[r2SCAN+D3(BJ)] trigonal HfSSe (P3m1), at 1 gigapascals: relative volume change = -2.955 %